When a (100)-oriented surface of tetragonal BeLiAs in P4/nmm, #129 (9.4 Å film) is calculated with LDA, the ionization energy is 4.44 eV.
We ran PBE on the (001) surface of MnWO4 in P2/c (7.5 Å film) and found that its ionization energy is 5.04 eV.
Measurements on InAs (F-43m) find an ionisation energy of 5.42 eV. When a (10$\bar{1}$0)-oriented surface of wurtzite InAs (11.2 Å film) is calculated with PBEsol+D3, the ionization energy is 4.83 eV.
Experimentally, LiF (Fm-3m) has an ionisation energy of 12 eV (photoemission threshold, Eg + Ea). We ran PBE+D3(BJ) on a (110)-oriented surface of griceite (LiF) (12.9 Å film) and found that its ionization energy is 7.15 eV.
When a film with its surfaces parallel to the (0001) planes of Al$_{2}$O$_{3}$ (about 9 Å thick, with In for the outermost Al) is calculated with HSE06, the ionization energy is 5.53 eV.
Measurements on TiO2 (anatase, I41/amd) find an ionisation energy of 7.3 eV (valence band maximum relative to vacuum). We ran HSE06 on the (110) surface of anatase TiO2 in I41/amd (5.3 Å film) and found that its ionization energy is 8.21 eV.
When a (100)-oriented surface of tetragonal ZrO$_{2}$ (5.4 Å film) is calculated with PBEsol, the ionization energy is 4.74 eV.
When a (11$\bar{2}$0)-oriented surface of rhombohedral ordered AlAs$_{0.5}$Sb$_{0.5}$ in R3m, #160 (8.5 Å film) is calculated with PBEsol, the ionization energy is 5.09 eV.